r2SCAN gives the (010) surface of CaPb4S5 (Immm) (8.8 Å film) an E_vac − E_VBM of 4.5 eV.
r²SCAN-L predicts that a neutral Te-on-W antisite (site 1 of 2) in W2TiMoTe8 (Pmm2) (24-atom cell, from the pure elements) (remark: doubtful: it includes the strain energy of another functional's geometry) has a formation energy E_f of 2.8 eV.
v2-sregTM predicts that a (110)-oriented tetragonal Hf-Co-Cu compound Hf3Co2Cu surface (P4/mmm) (thickness t = 8.9 Å) has a WF of 4.0 eV.
MACE-MPA-0 (machine-learned potential) predicts that orthorhombic Pd-Mn-Pt-Ni compound Pd4MnPt5Ni4 (Amm2) has an isotropic shear modulus μ (Hill approximation) of 73.18 GPa, an aggregate Young's modulus Y (VRH) of 195.7 GPa, a maximum zone-centre phonon frequency ω_max of the modelled cell of 236.8 cm⁻¹, a polycrystalline Poisson's ratio ν (Hill average) of 0.337, an aggregate compressional wave velocity VP of 4.598 km/s and a polycrystalline transverse sound velocity of 2.277 km/s.
PBEsol gives monoclinic yttrium iron carbide Y2FeC2 (C2/m) a net magnetic moment μ of 0.1 Bohr magnetons per atom.
PBEsol gives the (11-20) surface of Ti4C3Bi (R-3m) (6.3 Å film) a DOS within ~0.2 eV of EF of 0.674 states/eV per atom.
MGGAC gives a neutral Ta vacancy in K4Ta3BiO12 (Im-3m) (40-atom cell) (remark: doubtful: the moment doesn't fit the electron count, so bands are partly filled on this k-mesh) a net spin magnetisation per cell of 4.769 μB and a largest local spin magnetic moment μ_spin of 0.571 μB.
HSE06 gives orthorhombic La-Au compound LaAu (Pnma) a DOS within ~0.2 eV of EF of 0.623 states/eV per atom.
rev-vdW-DF2 gives monoclinic In4Zn2Se5S3 (Pm) a mean atomic volume of 25 Å³ per atom.
r2SCAN predicts that In4Ga3PAs6 (P1) has an a of 4.159 Å, a lattice constant b of 7.206 Å and a c of 12.51 Å.
HISS predicts that a (110)-oriented tetragonal Zr-Nb-Pd compound Zr2NbPd surface (P4/mmm) (thickness t = 9.5 Å) has a computed band gap Eg of 0.0 eV.
HSE06 predicts that a substitutional Sn impurity at the Te site (Sn_Te) in stannite ZnCu2SiTe4 (I-42m) (1 of 16 replaced) has an energy of substitution of 2.2 eV.
PBEsol gives a (101)-oriented tetragonal Sc-Ag-Zn compound Sc4AgZn surface (P4/mmm) (thickness t = 9.4 Å) a DOS within ~0.2 eV of EF of 1.578 states/eV per atom.
LDA gives monoclinic zirconium niobium tin selenide ZrNbSn2Se8 (Pm) a DOS within ~0.4 eV of EF of 0.309 states/eV per atom.
SOGGA11-X predicts that monoclinic ZnCdMgSe2S (C2) has a computed band gap Eg of 4.4 eV.
PBEsol predicts that a substitutional Co impurity at the Al site (Co_Al) in chalcopyrite lithium aluminum telluride (1 of 10 replaced) has an energy of substitution of 2.6 eV.
r2SCAN gives monoclinic Cu-Co-Al compound Cu2Co2Al7 (C2/m) a formation energy per atom of -0.3 eV/atom.
r2SCAN predicts that a substitutional Bi impurity at the Sb site (Bi_Sb) in orthorhombic SnNiRhLaSb (Cmme) (1 of 6 replaced) has an a of 6.282 Å, a lattice constant b of 6.285 Å, a c of 10.54 Å, an average nearest-neighbor distance at the 5-coordinate dopant site of 2.698 Å and a relative change in mean atomic volume of 0.715 %.
HSE06 predicts that neutral antisite Na on the K sublattice (Na_K) in orthorhombic potassium sodium tantalum oxide KNaTa2O6 (Amm2) (40-atom host supercell) has a computed largest spacing between adjacent energy levels near the Fermi level of 3.766 eV and a computed highest occupied to lowest unoccupied eigenvalue gap of 3.766 eV.
r²SCAN+D3(BJ) gives α-TiCl3 (R-3) a net magnetic moment μ of 0.2 Bohr magnetons per atom.
HSE06 predicts that a neutral C-on-Si antisite in Sc2Mn2CSi2 (I4/mmm) (35-atom cell) has a DOS within ~0.4 eV of EF of 0.369 states/eV per atom, a near-EF spin polarization of 4.06 %, a net spin magnetisation per cell of 39.69 μB and a largest local spin magnetic moment μ_spin of 3.255 μB.
HSE06 gives the (100) surface of Na5GaGe2 (P21/m) (11.1 Å film) an EA of 2.5 eV.
r2SCAN predicts that a (001)-oriented tetragonal lithium aluminum hydride surface (I4_1/a) (thickness t = 10.4 Å) has an EA of 2.0 eV.
LAK gives a (11-20)-oriented trigonal AlInPSb surface (P3m1) (thickness t = 4.2 Å) an EA of 3.5 eV.
PBEsol gives a substitutional Sb impurity at the Sn site (Sb_Sn) in hexagonal Ni-Sn compound Ni10Sn3 (P6_3/m) (1 of 6 replaced) an energy of substitution of 0.1 eV.
r2SCAN gives a neutral W-site vacancy (V_W) in tetragonal Ti-W-Al compound Ti3WAl2 (P4/mmm) (24-atom host supercell) an average nearest-neighbor outward relaxation at the defect site of -0.027 Å and a largest displacement magnitude among host-lattice atoms of 0.079 Å.
HISS predicts that a (110)-oriented orthorhombic La4As2TeS surface (Imma) (thickness t = 6.1 Å) has a WF of 2.7 eV.
r²SCAN+D4 gives a substitutional Mg impurity at the In site (Mg_In) in rock-salt indium phosphide (Fm-3m) (1 of 16 replaced) a DOS within ~0.4 eV of EF of 0.469 states/eV per atom.
r2SCAN gives hexagonal yttrium manganese arsenide Y6MnAs2 (P-62m) a mean atomic volume of 26 Å³ per atom.
PBEsol gives monoclinic Sr-Pd-Bi compound Sr2Pd2Bi3 (C2/m) a bulk modulus B0 of 55 GPa.
LDA gives neutral antisite Hg on the Cd sublattice (Hg_Cd) (next to 1 Se and 3 Te) in trigonal Hg2Cd2Se3Te (P3m1) (32-atom host supercell) a computed highest occupied to lowest unoccupied eigenvalue gap of 0.000 eV.
vdW-DF-C09 predicts that the neutral Cu interstitial (Cu_i) in trigonal SrSiV2O8 (P-3) (36-atom host supercell) has a net spin magnetisation per cell of 1 μB and a largest local spin magnetic moment μ_spin of 0.253 μB.